Crystal	Symmetry	Theory	ΔH<sub>f</sub> [eV per atom]
Ba<sub>6</sub>RhAu<sub>3</sub>	P2<sub>1</sub>/c, #14	r2SCAN	-0.55
Hf<sub>4</sub>CuSi<sub>4</sub>	C2/m, #12	r2SCAN	-0.79
CsRbAgCl<sub>3</sub>	P2<sub>1</sub>/m, #11	r2SCAN+rVV10	-1.72
EuAu3In3	Pmmn	r2SCAN	-0.56
LaScPd<sub>2</sub>Sn<sub>2</sub>	P-3m1, #164	r2SCAN	-0.96
CaAu(SeO<sub>3</sub>)<sub>2</sub>	C2/c, #15	r2SCAN	-1.21
Sr<sub>2</sub>LaTaO<sub>6</sub>	P2<sub>1</sub>/c, #14	r2SCAN	-3.37
CsSc(HPO<sub>4</sub>)<sub>2</sub>	P2<sub>1</sub>/c, #14	r2SCAN	-2.49
KCaCeBr<sub>6</sub>	P-31c, #163	r2SCAN+U	-2.21
Sr<sub>3</sub>Mg<sub>9</sub>Ag<sub>2</sub>	Immm, #71	r2SCAN	-0.06
La3Pd2Pt2Ge4	Immm	r2SCAN	-1.01
C13H13N3O3	P21	r2SCAN+rVV10	-0.21
Li<sub>3</sub>Mn<sub>2</sub>Cl<sub>7</sub>	Cmc2<sub>1</sub>, #36	r2SCAN+U	-1.82
AgAu<sub>7</sub>Ga<sub>2</sub>Sn<sub>2</sub>	I4/mmm, #139	r2SCAN	-0.07
MnRh<sub>6</sub>Ga<sub>5</sub>	Cmmm, #65	r2SCAN	-0.74
VMnRuGa	F-43m, #216	r2SCAN	-0.34
Co2VGe	P63/mmc	r2SCAN	-0.12
ZrPd8Ga2	C2/m	r2SCAN	-0.60
CsCuCl<sub>2</sub>F	I4/mmm, #139	r2SCAN+U+rVV10	-1.69
Ir4Pt	Immm	r2SCAN	0.04
V<sub>3</sub>Cr<sub>3</sub>Si<sub>2</sub>	Pmm2, #25	r2SCAN	-0.39
La<sub>8</sub>PdZn<sub>2</sub>	C2/m, #12	r2SCAN	-0.26
ThRuAsN	P4/nmm, #129	r2SCAN	-1.34
Sc<sub>3</sub>Cu<sub>4</sub>Si<sub>2</sub>	P-62m, #189	r2SCAN	-0.54
PuHI<sub>2</sub>	R3m, #160	r2SCAN+rVV10	-1.22
Ag4CuCl7	Cm	r2SCAN+rVV10	-0.67
FePd<sub>3</sub>As<sub>2</sub>	C2/m, #12	r2SCAN	-0.26
Ca<sub>2</sub>AgNpO<sub>6</sub>	C2/m, #12	r2SCAN	-2.62
CeAgVO<sub>5</sub>	C2/c, #15	r2SCAN	-2.49
TiPdPtCu	F-43m, #216	r2SCAN	-0.61
CeRh<sub>2</sub>As<sub>2</sub>	P4/nmm, #129	r2SCAN	-1.03
CuAuSn<sub>3</sub>	P-1, #2	r2SCAN	0.06